Compound	Space group	Functional	Result
rhombohedral platinum titanium sulfide (PtTiS2)	R-3m	DFT (r2SCAN)	density ρ 7.29 g/cm³; formation energy with respect to competing phases 226 meV per atom; crystal binding energy relative to isolated atoms 5.03 eV per atom; DOS at E_F 0.71 per eV per atom
hexagonal ordered VSe0.25S0.75	P63/mmc	DFT (r2SCAN)	mean atomic volume 16 Å^3/atom